Formula & System & Theory & Remark & 0/-1 trap level above the valence band edge of amorphous SiO2 [eV] & CTL (0/-1) depth below the a-SiO2 CBM [eV] \\
\hline
N_O near the SiO2/Al0.25Ga0.75N polar-face interfaces & 2.2 Å into a-SiO2 from interface 1, where SiO2 meets the metal-polar (0001) face of Al0.25Ga0.75N, site with 2 bonds to Si & hybrid DFT (HSE06) & one site in one model; includes a wider rearrangement of the stack; this method missed its lab check & 2.29 & 5.18 \\
interstitial H atom close to the interface between SiO2 and 4H-SiC(11-20) & 4H-SiC side of interface 1, 1.5 Å deep, C_1Si_1 in the +1 state, Si_2 in the -1 state & hybrid DFT (HSE06) & one site in one model; a metastable level; this method missed its lab check & 4.21 & 3.26 \\